DFT results

## ZrTi3Si2Ge2 (#6), biaxially strained by -0.5% in the (001) plane
PBE results
electronic density of states near the Fermi level (within about 0.2 eV): 0.390 states/eV per atom

## Ti2AlO4 (#227), at 9 gigapascals
PBE results
electronic density of states near the Fermi level (within about 0.4 eV): 0.467 states/eV per atom